Simulation summary

Q: What does DFT (PBEsol) give for Re3Fe3Pd2 in Amm2?
A: The total magnetic moment per atom is 0.47 Bohr magnetons per atom.

Q: What does PBE+D3(BJ) give for V2SSe2 in P-3m1 (at 2 GPa) (remark: doubtful: the run may have ended in a false, metastable or unconverged electronic or spin state)?
A: The total magnetic moment per atom is 0.77 Bohr magnetons per atom.

Task: estimate the PBE+U result for KLaVO4 in Pbcm.
Answer: total magnetic moment per atom 0.00 Bohr magnetons per atom

Q: What does BLYP give for HfMo3O8 in Immm?
A: The total magnetic moment per atom is 0.48 Bohr magnetons per atom.

Task: estimate the PBE+U result for BaCo2Si2O8 in P1.
Answer: total magnetic moment per atom 0.61 Bohr magnetons per atom

Q: What does PW91 give for TiYAl2O6 in P-3m1 (+6.75% shear strain between [1-100] and [0001])?
A: The total magnetic moment per atom is 0.10 Bohr magnetons per atom.

Q: What does PBE+U give for Mg4V6O13 in C2?
A: The total magnetic moment per atom is 0.00 Bohr magnetons per atom.

Task: estimate the DFT (PBEsol) result for chromium(II) hydride in Fm-3m (remark: not the ground state; doubtful).
Answer: total magnetic moment per atom 0.16 Bohr magnetons per atom

Task: estimate the PBE+U result for CaFe3Mn4O12 in R-3.
Answer: total magnetic moment per atom 0.00 Bohr magnetons per atom

Task: estimate the DFT (PBEsol) result for a sheet of Ca2FeO3Cl (+2% biaxial strain in its plane).
Answer: total magnetic moment per atom 0.63 Bohr magnetons per atom

Q: What does PBE+U give for MnP2O7 in P63/m (spins ferromagnetic)?
A: The total magnetic moment per atom is 0.30 Bohr magnetons per atom.

Q: What does DFT (r2SCAN) give for SrRuO3 in I4/mcm (+1.5% biaxial strain in the (110) plane)?
A: The total magnetic moment per atom is 0.41 Bohr magnetons per atom.
When unstrained SrRuO3 (orthorhombic perovskite, Pnma) is measured, the saturation moment per atom is 0.28 μB.

Task: estimate the DFT (LDA) result for VSn2S6 in P-3m1 (at 1 GPa).
Answer: total magnetic moment per atom 0.12 Bohr magnetons per atom

Task: estimate the DFT (LDA) result for MnTiO4 in Cmmm (remark: not the ground state).
Answer: total magnetic moment per atom 0.50 Bohr magnetons per atom

Q: What does PBEsol+D3 give for rock-salt gadolinium(III) nitride?
A: The total magnetic moment per atom is 3.50 Bohr magnetons per atom.
In experiments on it, the saturation moment per atom is 3.3 μB (0 K).

Task: estimate the DFT (PBE) result for IrCo3Si4 in Pm (on the lattice of IrPd3Si4).
Answer: total magnetic moment per atom 0.00 Bohr magnetons per atom

Q: What does DFT (PBEsol) give for FeCrSiGe in P21?
A: The total magnetic moment per atom is 0.33 Bohr magnetons per atom.

Q: What does DFT (PBE) give for FeCoNi2B2 in Fmm2 (+2.25% shear strain between [100] and [010])?
A: The total magnetic moment per atom is 0.53 Bohr magnetons per atom.

Task: estimate the DFT (PBE) result for Co2Ni2PtSi3 in Pm.
Answer: total magnetic moment per atom 0.16 Bohr magnetons per atom

Task: estimate the DFT (LDA) result for Ba2RuTaO6 in Fm-3m.
Answer: total magnetic moment per atom 0.05 Bohr magnetons per atom

Task: estimate the WC result for Fe2Co3PtNi6 in Pm (+2% biaxial strain in the (010) plane).
Answer: total magnetic moment per atom 1.22 Bohr magnetons per atom

Task: estimate the DFT (LDA) result for FeCoPt in C2/m (+1% biaxial strain in the (100) plane).
Answer: total magnetic moment per atom 1.51 Bohr magnetons per atom

Q: What does WC give for MnCo in P4/mmm (-2% biaxial strain in the (110) plane)?
A: The total magnetic moment per atom is 0.39 Bohr magnetons per atom.

Q: What does DFT (PBE) give for BaSrRuO4 in I4mm?
A: The total magnetic moment per atom is 0.09 Bohr magnetons per atom.

Q: What does BLYP give for Mg2CuO3 in Immm?
A: The total magnetic moment per atom is 0.00 Bohr magnetons per atom.

Task: estimate the DFT (PBE) result for TiTaO4 in Pmn21 (+2% biaxial strain in the (100) plane).
Answer: total magnetic moment per atom 0.07 Bohr magnetons per atom

Q: What does DFT (r2SCAN) give for NaMnP3O9 in P-6c2?
A: The total magnetic moment per atom is 0.00 Bohr magnetons per atom.

Q: What does revTPSS give for Cu3CoN in R3m?
A: The total magnetic moment per atom is 0.16 Bohr magnetons per atom.

Task: estimate the DFT (r2SCAN) result for NiAs-type chromium monoantimonide.
Answer: total magnetic moment per atom 1.54 Bohr magnetons per atom

Task: estimate the DFT (PBEsol) result for AgMn4O8 in R-3m (+0.8% uniaxial strain along [11-20]).
Answer: total magnetic moment per atom 0.85 Bohr magnetons per atom

Task: estimate the PBE+U result for Co3O4 in Fd-3m (remark: not the ground state; doubtful: the run may have ended in a false, metastable or unconverged electronic or spin state).
Answer: total magnetic moment per atom 1.45 Bohr magnetons per atom

Q: What does DFT (PBEsol) give for CeB6 in Pm-3m?
A: The total magnetic moment per atom is 0.08 Bohr magnetons per atom.